Computed values

Task: estimate the r2SCAN result for the Br_{i} defect in monoclinic Sr3W2O9 in C2/c, #15.
Answer: V(host + one Br atom) − V(host) 121.4 Å3 and change in total magnetic moment of the cell on adding one Br atom 1 μB